Computed values

Calculations on the (10-10) surface of Y6MnTe2 (space group P-62m) with r2SCAN yield a vacuum work function of 3.0 eV.
With r2SCAN, we obtain for the Pb₂Mg₃Na₂ (1 0 0) surface (space group Ibam, No. 72) a vacuum work function of 3.0 eV.
Calculations on the MnZr₄Si (2 2 1) surface (space group P4/mcc, No. 124) with r2SCAN yield a vacuum work function of 3.7 eV.
With r2SCAN, we obtain for the Fe₉Si (1 1 0) surface (space group I4₁/a, No. 88) a vacuum work function of 4.0 eV.
Calculations on the Cu₅Co₃ (1 0 2) surface (space group P4/mmm, No. 123) with r2SCAN yield a vacuum work function of 4.6 eV.
With r2SCAN, we obtain for the Pt₂Ni₁₃ (1 2 1̄) surface (space group P1̄, No. 2) a vacuum work function of 4.9 eV.
Calculations on the Ir₂CrTi (1 1 2) surface (space group I4/mmm, No. 139) with r2SCAN yield a vacuum work function of 4.6 eV.
With r2SCAN, we obtain for the AlW₄ (2 1 0) surface (space group I4/m, No. 87) a vacuum work function of 4.6 eV.
With r2SCAN, we obtain for the CuPd₂Ni₃ (1 0 2) surface (space group P4/mmm, No. 123) a vacuum work function of 4.6 eV.
With r2SCAN, we obtain for the Co₃Mn (101̄0) surface (space group P6₃/mmc, No. 194) a vacuum work function of 4.2 eV.
Calculations on the AlPt₂Mn₂ (1 0 5) surface (space group I4/mmm, No. 139) with r2SCAN yield a vacuum work function of 4.5 eV.
Calculations on the (112) surface of ZrNbFe4Sn2 (space group P4/mmm) with r2SCAN+rVV10 yield a vacuum work function of 4.5 eV.
Calculations on the CoLaSi₂ (1 1 0) surface (space group Cmcm, No. 63) with r2SCAN yield a vacuum work function of 2.7 eV.
With r2SCAN, we obtain for the (0001) surface of Ni9Ge (space group R-3m) a vacuum work function of 4.9 eV.
Calculations on the Fe₆Mn₂Ta (31̄2̄1) surface (space group R3̄, No. 148) with r2SCAN yield a vacuum work function of 3.9 eV.
With r2SCAN, we obtain for the AlFe₃C (112̄0) surface (space group R3̄m, No. 166) a vacuum work function of 4.4 eV.